DFT results

Within HSE06, Bi substituting for Hf in HZO (HfZrO4) (space group I4_1md, tetragonal) (1 in 4) is found to have a lattice parameter a of 7.224 Å, a unit cell dimension c of 10.53 Å, an average of the 4 shortest interatomic distances from the doping site of 2.172 Å and a relative change in volume per atom of 3.137 %. TaNbCo8Al2 (space group P3m1, trigonal) was studied in r2SCAN, where its lattice parameter a equals 4.735 Å and its unit cell dimension c equals 7.687 Å. Within r2SCAN, Mn substituting for Cu (site 2 of 3) in AgCu5 (space group Cmmm, orthorhombic) (1 in 30) is found to have a lattice parameter a of 3.672 Å, a lattice constant b of 11.01 Å, a unit cell dimension c of 3.724 Å, an average of the 12 shortest interatomic distances from the doping site of 2.623 Å and a relative change in volume per atom of 0.814 %. Hf substituting for Zn in ZnTe (space group F-43m) (1 in 16) was studied in r2SCAN, where its lattice parameter a equals 6.148 Å, its average of the 4 shortest interatomic distances from the doping site equals 2.798 Å and its relative change in volume per atom equals 1.737 %. Within r2SCAN, LaZrTaN3 (space group P2_1/m, monoclinic) is found to have a lattice parameter a of 5.803 Å, a lattice constant b of 3.317 Å and a unit cell dimension c of 8.566 Å. Al substituting for Si (site 10 of 10) in SnSi10C (space group Pm) (1 in 40) was studied in r2SCAN, where its lattice parameter a equals 6.641 Å, its lattice constant b equals 3.742 Å, its unit cell dimension c equals 9.323 Å, its average of the 4 shortest interatomic distances from the doping site equals 2.390 Å and its relative change in volume per atom equals 0.336 %. Mn2CoNi (space group I-4m2, tetragonal) was studied in PBEsol (remark: doubtful), where its lattice parameter a equals 3.482 Å, its unit cell dimension c equals 7.067 Å, its density equals 8.818 g/cm3, its ⟨d_NN⟩ equals 2.462 Å and its minimum interatomic distance equals 2.462 Å. Within r2SCAN, Ni substituting for Nb (6-fold site) in Nb3Si2 (space group P4/mbm, tetragonal) (1 in 18) is found to have a lattice parameter a of 6.741 Å, a unit cell dimension c of 3.453 Å, an average of the 6 shortest interatomic distances from the doping site of 2.491 Å and a relative change in volume per atom of -1.018 %.